Calculated properties

* amorphous ternary oxide containing indium and zinc in a mole ratio of 5 to 1, O atom (bonded to 2 In and 2 Zn; 2.95 Å from the defect) at an O vacancy (charge +2; the missing O was bonded to 2 In and 1 Zn; nearest metals Zn at 2.3 Å, In at 2.3 Å, In at 2.5 Å, Zn at 3.0 Å and Zn at 3.1 Å): HSE06 on r2SCAN geometries (remark: such values missed their lab check; a learned potential made the glass) C_Q(¹⁷O) 1.41 MHz
* Si(001)-(2×1):H surface (termination intact outside the sites involved), band of the antisymmetric Ge-H stretch of GeH2 bonded to Ge and Si (one mode per cell) at the reacting site after the step Ge2H6(g) → Ge2H5* + H* (at the two atoms of one dimer (bare Si and bare Si)), 2.4 nm² cell: rev-vdW-DF2 (remark: the product may have lower forms) average interatomic distance in the bonds that stretch 1.546 Å
* amorphous ternary oxide containing indium and zinc in a mole ratio of 2 to 1, O atom (neighbours In at 2.02 Å (which has 4 O), In at 2.08 Å (5 O), In at 2.32 Å (6 O), In at 2.44 Å (6 O); 2.48 Å from the defect) at an O vacancy (charge +2; the missing O was bonded to 3 In; nearest metals In at 2.3 Å, In at 2.3 Å, In at 2.4 Å, Zn at 3.1 Å and In at 3.6 Å): r2SCAN (remark: such values missed their lab check; a learned potential made the glass) C_Q(¹⁷O) -2.60 MHz, asymmetry parameter η of the electric field gradient tensor 0.73
* Ge, substitutional iridium, neutral, 1 unpaired electron, 1e20 defects/cm³, 300 K, relaxation-time approximation: PBEsol (partly with r2SCAN force constants) + T-matrix and Boltzmann transport (remark: the same calculation in r2SCAN missed its lab check; leaves out scattering by the defect's spin or reorientation; from a small supercell, whose images affect the defect strongly; the host's gap nearly or wholly closes in this functional; sensitive to a small gap between the defect's levels) phonon frequency f_50 at 50% of the accumulated κ$_{ph}$ 0.89 THz, mean free path below which phonons carry 50% of the heat 730 nm
* clean Ta-terminated θ-TaN(0001), ordered monolayer of the phosphonic acid C8H19O3P (R-PO(OH)2 → RPO3H* + ½ H2, R = octyl), 4.48 molecules per nm², 1 per cell: r2SCAN+rVV10 on rev-vdW-DF2 geometries (remark: not checked against measurements) WF of the uncoated surface 5.25 eV
* TiCpCl3 adsorbed on Al-terminated γ-TiAl(110) precovered with 7.3 Cl per nm², 1.37 nm² cell: RPBE//rev-vdW-DF2 (remark: the same calculation in rev-vdW-DF2 missed its lab check on clean surfaces; the surface itself rearranges; may include the slab's own magnetism; the layer rearranges into a lower form than its reference; the search may have missed a lower arrangement of the layer; may include a further rebuilding of the surface; the layer is metastable) adsorption energy (negative values indicate binding) 0.24 eV, coverage-induced change in adsorption energy from the clean surface (positive if weaker) 0.45 eV
* amorphous oxide with a metal composition of In:Ga:Zn = 1:1:4, 11 O atoms (those within 4 Å of the defect) at interstitial H (charge -1; as H on metal; nearest metals Zn at 1.6 Å, Zn at 1.8 Å, Zn at 2.7 Å, Zn at 3.0 Å and Ga at 3.1 Å): r2SCAN (remark: not checked against measurements; a learned potential made the glass; usually not the lowest form at this charge; without the cell's charged background, about 0.2 eV higher per unit of positive charge) average initial-state O 1s core-level binding energy shift relative to the same atoms in the defect-free structure -0.07 eV
* (101)-oriented alpha-cristobalite SiO$_{2}$ with a silanol number of 4.9 OH/nm2 (all single silanols), reaction O-SiH3* + tBuOH → O-SiH2(OtBu)* + H2 (co-reactant's ligand exchange; following O-H* + SiH3(NiPr2) → O-SiH3* + HNiPr2; the grafted Si is bonded to one O of the surface), 1.63 nm² cell: RPBE//r2SCAN+rVV10 (remark: not checked against measurements) initial-state adsorption energy ΔE$_{ads}$ (negative if energetically favourable) -0.34 eV, E$_{rxn}$ (non-interacting reactants to non-interacting products) -0.61 eV, energy of the adsorbed products relative to the separated reactants, prior to desorption -0.60 eV, energy cost of releasing the product molecule from the surface into the gas phase -0.01 eV